Computed values

HISS gives Na2MnZrSe4 (P2/m, #10) (remark: not the ground state) a theoretical maximum gap around the Fermi energy of 1.003 eV, a theoretical gap between the highest occupied and lowest unoccupied levels of 1.003 eV and a largest local spin magnetic moment μ_spin of 4.658 μB.